DFT results

crystal, space group, functional, remark, result
ordered Cd₀.₂Zn₀.₈O, I4/mmm, r²SCAN+D3(BJ), -, calculated smallest direct gap 2.270 eV
NaAlS₂, I4̄m2, PBEsol, without LO-TO splitting, highest zone-center phonon 507 cm⁻¹
ScSi2TaO8, I-4m2, PET-OMAD-S (machine-learned potential), -, elastic constant C44 107.3 GPa; Poisson's ratio (Hill average) 0.292; longitudinal speed of sound in a polycrystal 8.167 km/s; transverse speed of sound in a polycrystal 4.429 km/s; elastic Debye temperature 674.8 K
BaCuGe₃, I4mm, HISS, -, density of states within about 0.4 eV of the Fermi level 0.178 states/eV per atom